First-principles data

- amorphous Al2O3 at zero adsorbate coverage, ligand transfer O* + NbF5 → O-NbF4* + F*, which hands F to a top Al atom (originally bonded to 3 O), A = 1.11 nm² per surface cell: r2SCAN+rVV10 (remark: one patch of a glass that a learned potential made) F-Al distance at the transition state (a bond that the reaction forms) 1.67 Å, Nb-O distance at the transition state (a bond that the reaction forms) 1.88 Å, Nb-F distance at the transition state (a bond that the reaction breaks) 3.27 Å, lower bound on the transition state's imaginary frequency 43 cm-1